DFT results

crystal	symmetry	system	functional	remark	result
RuF2 on Ru(0001)	-	-	rev-vdW-DF2	-	shortest Ru(adsorbate)–Ru(surface) bond length 2.33 Å; minimum bond length from adsorbed-species fluorine to surface ruthenium 2.15 Å; d_max(Ru-F) within the adsorbate 2.05 Å
oxidation of the Si–Si bond in the silicon cluster model SiH2(OH)–SiH(SiH3)2 by aqueous peracetic acid	-	3 additional explicit water molecules, 1 M etchant, stepwise oxidation	LC-ωPBE-D3(BJ)/SMD//B3LYP-D4	this method missed its lab check; in ωB97M-V/SMD it lies below a neighboring minimum, so is no barrier from that side	free energy of TS1 (Si–O formation with H transfer) relative to the isolated reactants at 25 °C 71.1 kJ/mol; relative Gibbs energy of TS2 (hydrogen transfer, 25 °C, separated reactants as zero) 70.4 kJ/mol
dissociative electron attachment to gas-phase ZrF(NH2) yielding Zr(NH2)⁻ + F	-	-	PBE0-D3(BJ)//ωB97X-D3(BJ)	not checked against measurements; a ground state's spin is unsure	thermodynamic threshold energy at 0 K 6.14 eV
anosovite-type tantalum(V) nitride	-	Mo interstitial defect (Mo_i), using elemental reference phases for the atomic chemical potentials	r2SCAN with HSE06 band edges	a lower state may be missing; an unsure finite-size correction; not checked against measurements	defect formation energy at mid-gap -0.40 eV; most stable charge state with the Fermi level at midgap 4 e
β-Si3N4(0001) with NH2 at 6.0 × 10¹⁴ cm⁻² and NH at 6.0 × 10¹⁴ cm⁻²	-	reaction N-H* + SiH2(NHtBu)2 → N-SiH(NHtBu)2* + H2 (first ligand exchange), 1.50 nm² supercell	HSE06-D3(BJ)//r2SCAN+rVV10 with a ωB97M-V cluster correction	r2SCAN+rVV10 missed its lab check on barriers; a higher saddle may lie on the way	E(TS) − E(adsorbed reactants) 1.47 eV; transition-state energy relative to the separated reactants 0.80 eV; reverse activation barrier E_a,r with respect to the adsorbed products 2.06 eV; overall barrier E_b (biggest climb from any state to a downstream state, up to and including desorption) 1.47 eV
monoclinic (P21/c) Hf0.5Zr0.5O2 with Ga on 12.5% of the cation sites and compensating vacancies on 3.12% of the O sites	-	stress-free, one quasi-random Hf14Zr14Ga4O62 cell	GGA-PBEsol	not checked against measurements	mean optical dielectric constant 4.99
Mn substituting for S in free-standing monolayer 2H-WS2	-	-	r2SCAN+rVV10	-	stable charge state at midgap Fermi level 0.00 e
aluminum self-interstitial diffusing along the symmetrical Σ3 (111)[1-10] tilt boundary in CsCl-structured RuAl	-	-	GGA-PBEsol	not checked against measurements; the defect's lowest form includes an antisite, and might come apart	segregation energy relative to the same defect in bulk RuAl (negative = favourable) -4.26 eV
gas-phase reaction Fe(CO)4(NCMe) → Fe(CO)3(NCMe) + CO	-	NCMe: acetonitrile	ωB97M-V//PBE0-D3(BJ)	this method missed its lab check; unsure, as CCSD(T) disagrees; a ground state's spin is unsure	bond dissociation enthalpy (BDE) at 298 K 95.5 kJ/mol; ΔG_rxn at 298 K and 1 bar 38 kJ/mol; ΔG_rxn at 500 K and 1 bar -1 kJ/mol; ΔG_rxn at 700 K and 1 bar -40 kJ/mol
clean InP(110)	-	surface P atom (bonded to 3 In, and to Cl of the adsorbate; 0.4 Å below the adsorbate-free surface's top heavy atom) beside reacted Cl2 (split into Cl (on In) and Cl (on P)), adsorbed at a surface density of 0.68 × 10¹⁴ per cm²	r2SCAN+rVV10	other products may be lower	d_min(P–In) 2.56 Å; longest P–In bond length 2.66 Å; substrate–adsorbate bond distance d(P–Cl) 2.08 Å
the gas-phase ion-pair formation e⁻ + Cu(CO)3 → Cu(CO)2⁻ + CO⁺ + e⁻	-	-	PBE0-D3(BJ)//ωB97X-D3(BJ)	not checked against measurements	thermodynamic threshold energy at 0 K 14.01 eV
LiPdAl2	Fm-3m	r2SCAN structure	HSE	-	areal ballistic conductance for transport normal to the (001) plane 0.669 ×10¹⁵ S/m²; areal ballistic conductance for transport normal to the (110) plane 0.681 ×10¹⁵ S/m²; areal ballistic conductance for transport normal to the (111) plane 0.726 ×10¹⁵ S/m²
gaseous SnCl2(C2H4)	-	name: dichloro(ethylene)tin	ωB97M-V without VV10//ωB97X-D3(BJ)	not checked against measurements	rotationally averaged electronic polarisability in the static limit 14.6 Å3
single-silanol-terminated (101) surface of α-cristobalite SiO2 with a hydroxyl density of 4.9 nm⁻²	-	etch step (*O)HfF3 + HCl(g) → *OH + HfClF3(g) (HCl breaking the last Hf-O back bond; once the site has reacted with 2 HF; Hf in place of the reacting Si atom; the site also has a dative bond to *OH), 1.63 nm² surface cell	HSE06-D3(BJ)//r2SCAN+rVV10	not checked against measurements; the reference surface relaxed to a lower form	adsorption energy ΔE_ads of the unreacted species (more negative = more strongly bound) -0.26 eV; ΔE (separated reactants → separated products) 1.09 eV; rxn energy (sep. reactants → sep. products, best site found) 1.00 eV
surface reaction CH2CHCH2(ads) + O(ads) → CH2CCH2(ads) + OH(ads) on Mo(321)	-	-	RPBE//rev-vdW-DF2	-	energy barrier measured from the isolated adsorbed reactants 1.84 eV
two-atom system of uncharged S and Ga in free space	-	head-on impact, CM-frame energies, lowest electronic state obtained	scalar-relativistic MP2	not checked against measurements	minimum approach distance at an energy of 1000 eV 0.4952 Å; minimum approach distance at an energy of 3000 eV 0.3284 Å
normal spinel magnesium aluminum oxide	-	substitutional Cu on the Mg site (Cu_Mg)	r2SCAN with HSE06 band edges	less sure for a partly filled d or f shell; the host's gap may be too narrow; this method missed its lab check	(+/0) CTL above the VBM 1.66 eV; (+/0) CTL below the CBM 5.52 eV; (0/−) CTL above the VBM 4.05 eV; (0/−) CTL below the CBM 3.13 eV
polar orthorhombic (Pca21) Hf0.5Zr0.5O2 with V on 6.25% of the cation sites and N on 3.12% of the anion sites	-	stress-free, one quasi-random Hf15Zr15V2O62N2 cell	r2SCAN+rVV10	-	V/N_cation 33.41 Å3; mean polar displacement of the anions from their fluorite sites 0.267 Å
the aqueous cleavage of the Ge-H bond of Ge(GeH3)(OH)2-H (a cluster model of germanium) by F⁻	-	3 further explicit waters, etchant at 1 mol/L, associative path	ωB97M-V/SMD//B3LYP-D4	this method missed its lab check; the change with temperature is unreliable; ωB97M-V's barriers for Ge and SiGe are far above those from measured etch rates	Gibbs free energy barrier at 80 °C (largest rise from the reactants or any preceding minimum) 158.0 kJ/mol; log10 of the pseudo-first-order Eyring rate constant per bond in s⁻¹ at 80 °C and 1 mol/L etchant -10.5
Ru_6/TiO2(110) (rutile, clean surface)	-	minimum-energy configuration found, non-reacted with the surface	HSE06+D3(BJ)//r2SCAN+rVV10	the same calculation in r2SCAN+rVV10 missed its lab check; depends on the slab's thickness	energy gain per atom on clustering of isolated adatoms (positive if clustering is favorable) 1.36 eV; binding energy per atom relative to free atoms (positive = bound) 3.69 eV; fragmentation energy into adsorbed clusters of 4 and 2 atoms 2.19 eV
monoclinic HfO2	P21/c	F on O's site next to interstitial N, in its lowest form at each charge	DD-r2SCAN	the pair may not be bound; the supercell may bias an open shell's anisotropy; not checked against measurements	lowest principal value of the elastic dipole tensor for q = +3, E_F = E_VBM (positive = expansive) 0.9 eV; intermediate principal value of the force dipole tensor (elastic dipole, positive for dilation of the crystal) in the +3 charge state, E_F at the valence band top 10.7 eV; maximum eigenvalue of the elastic dipole tensor P_ij for q = +3 and E_F = E_VBM (positive = expansive) 15.1 eV
the gas-phase reaction WCl4(OiPr)2 → WCl4(OiPr) + OiPr	-	-	a collision-limit estimate on ωB97M(2)//PBE0-D3(BJ)	not checked against measurements	upper bound on log10(k∞/s⁻¹) at 200 °C -12.2; upper bound on log10(k∞/s⁻¹) at 300 °C -6.4; upper bound on log10(k∞/s⁻¹) at 400 °C -2.3
gaseous [Ge(NH2)2]2	-	-	PBE0-D3(BJ)	-	shortest Ge-N bond length (center to ligand) 1.876 Å; maximum centre–ligand Ge–N bond distance 2.065 Å; q(Ge) of the central atom, IAO 0.57 e; Q_Bader of the central Ge 1.12 e; internuclear distance between the central atoms 3.147 Å
clean (110) surface of tungsten	-	bis(tert-butylimido)bis(dimethylamido)molybdenum adsorbed on a full inhibitor layer of butanal (bound by butanal → C4H7O* + ½ H2; 4.0 per nm²), 1.48 nm² supercell	r2SCAN+rVV10	not checked against measurements	adsorption energy for molecular (undissociated) adsorption, negative if favorable -0.73 eV